Computed values

Formula  Symmetry  System  Theory  Remark  ⁷³Ge NQCC (eQV_zz/h) [MHz]  net spin within the atom's Voronoi cell [electrons]
hexagonal La2O3  -  Ge_La–H_i, charge +1, spin 1/2, about Cs symmetry, nucleus: Ge with 4 O at 1.86 to 1.93 Å, part of the defect and with the most spin  DD-PBE0 on HSE06 geometries  this charge is never the stable one  27.5  0.340
w-AlN  -  Ge_Al–v_Al, charge +1, spin 3/2, about Cs symmetry, nucleus: Ge with 4 N at 1.81 to 1.89 Å, part of the defect, 3.75 Å from the atom with the most spin  PBEsol on HSE06 geometries  -  21.2  0.002
α-quartz SiO2  -  Ge_Si–Cu_i, charge +2, spin 1/2, about C1 symmetry, nucleus: Ge with 4 O at 1.68 to 1.81 Å, part of the defect, 2.84 Å from the atom with the most spin  DD-PBE0 on HSE06 geometries  -  -55.2  0.000
monoclinic ZrO2  -  Ge_Zr–Nb_Zr, charge -2, spin 1/2, about C1 symmetry, nucleus: Ge with 3 O at 1.95 to 2.02 Å, part of the defect, 3.09 Å from the atom with the most spin  DD-PBE0 on HSE06 geometries  -  49.9  0.001
rutile GeO2  P4_2/mnm, No. 136  Si_Ge–v_Ge, charge -2, spin 1, about C1 symmetry, nucleus: Ge with 6 O at 1.85 to 1.91 Å, 1.91 Å from the atom with the most spin  PBEsol on HSE06 geometries  -  10.3  -0.007
4H-SiC  P63mc  B on C's site next to Ge on Si's site, 4H polytype, charge 0, spin 1/2, on the hexagonal site of Si and the quasi-cubic site of C, about C1 symmetry, nucleus: Ge with 3 C at 1.94 to 1.99 Å and 1 B at 2.01 Å, part of the defect, 2.01 Å from the atom with the most spin  r²SCAN on HSE06 geometries  -  -22.9  0.058